Simulation summary

trigonal BaSrH3 in P3m1 was studied in DFT-r2SCAN, where its formation enthalpy equals -0.5 eV/atom.
Within DFT-r2SCAN, tetragonal NaCaNi2N2 in P-4m2 is found to have a formation enthalpy of -0.4 eV/atom.
tetragonal CsHfF5 in P4/mmm was studied in DFT-r2SCAN, where its formation enthalpy equals -3.8 eV/atom.
Within DFT-r2SCAN, rhombohedral Hf4Ti2C in R-3m is found to have a formation enthalpy of -0.3 eV/atom.
Within DFT-PBEsol, YRuH3 in Cmcm is found to have a formation enthalpy of -0.5 eV/atom.
Li5Ru2Al4 in R-3m was studied in DFT-PBE, where its formation enthalpy equals -0.3 eV/atom.
Within DFT-r2SCAN, tetragonal RbNb4O5F in P4/mmm is found to have a formation enthalpy of -2.5 eV/atom.
Within r²SCAN+rVV10, half-Heusler yttrium palladium bismuthide is found to have a formation enthalpy of -1.1 eV/atom.
monoclinic LiAsTe2 in Cc was studied in r²SCAN+rVV10, where its formation enthalpy equals -0.4 eV/atom.
Within DFT-r2SCAN, Li6O2(O2) in C2/m is found to have a formation enthalpy of -1.8 eV/atom.
Within rev-vdW-DF2, Sn2SeBr2 in R-3m is found to have a formation enthalpy of -0.6 eV/atom.
monoclinic Li2CeBr4Cl2 in C2/m was studied in r²SCAN+rVV10, where its formation enthalpy equals -1.9 eV/atom.
Within r²SCAN+rVV10, Na4CuAuAs2 in C2/m is found to have a formation enthalpy of -0.5 eV/atom.
K2AgAuI4 in Fmm2 was studied in r²SCAN+rVV10, where its formation enthalpy equals -0.9 eV/atom.
orthorhombic Sr2CaNbSb3O in Pnma was studied in DFT-r2SCAN, where its formation enthalpy equals -1.4 eV/atom.
Zr2InC MAX phase was studied in DFT-PBE, where its formation enthalpy equals -0.7 eV/atom.
Within rev-vdW-DF2, PtTeSe in P3m1 is found to have a formation enthalpy of -0.4 eV/atom.
Ag3SeBr in R3m was studied in r²SCAN+rVV10, where its formation enthalpy equals -0.2 eV/atom.
Within r²SCAN+rVV10, tetragonal Cs3BeIBr4 in I4/mcm is found to have a formation enthalpy of -1.7 eV/atom.
monoclinic K4Hf3Se14 in C2/c was studied in r²SCAN+rVV10, where its formation enthalpy equals -1.1 eV/atom.
Within r²SCAN+rVV10, trigonal Sc2BCl2 in P-3m1 is found to have a formation enthalpy of -1.6 eV/atom.
tetragonal silicon dicarbodiimide in P-4n2 was studied in r²SCAN+rVV10, where its formation enthalpy equals -0.2 eV/atom.
Within DFT-r2SCAN, ZnSc2S4 in Fd-3m is found to have a formation enthalpy of -1.8 eV/atom.
orthorhombic Rb2GeAs2 in Ibam was studied in r²SCAN+rVV10, where its formation enthalpy equals -0.5 eV/atom.
KPt2N in P4/mmm was studied in DFT-r2SCAN, where its formation enthalpy equals 0.1 eV/atom.
Within DFT-r2SCAN, trigonal Cs4MgC16 in P-3m1 is found to have a formation enthalpy of 0.0 eV/atom.
Within DFT-r2SCAN, orthorhombic ordered VGa0.75Al2.25 in Pmm2 is found to have a formation enthalpy of -0.3 eV/atom.
tetragonal ordered TlI1.5Br0.5 in P4/mmm was studied in r²SCAN+rVV10, where its formation enthalpy equals -0.5 eV/atom.
NiF3 in R-3 was studied in DFT-r2SCAN, where its formation enthalpy equals -2.0 eV/atom.
orthorhombic sodium orthoborate in Pnma was studied in DFT-r2SCAN, where its formation enthalpy equals -2.1 eV/atom.
Within DFT-r2SCAN, L12 LaPd3 in Pm-3m is found to have a formation enthalpy of -0.8 eV/atom.
cotunnite strontium fluoride was studied in DFT-HSE06, where its formation enthalpy equals -4.0 eV/atom. Experiment gives SrF2 (Fm-3m) a formation enthalpy of -1216.3 kJ/mol (298 K).